| Compound | System | Theory | Mean distance between bonded iridium and carbon atoms [Å] | Mean distance between bonded iridium and nitrogen atoms [Å] | Shortest intermolecular C···C distance [Å] | Nearest O–H distance between neighboring molecules [Å] | Shortest intermolecular O···O distance [Å] | Shortest intermolecular Ir···Ir distance [Å] |
|---|---|---|---|---|---|---|---|---|
| solid Ir2(C3H3N2)2(CO)4 (C3H3N2 has SMILES c1cn[n-]c1) | molecular crystal, space group Pnma, 4 formula units per primitive cell, hypothetical packing copied from the Rh analogue | rev-vdW-DF2 | 1.860 | 2.075 | 3.25 | 2.46 | 2.90 | 4.40 |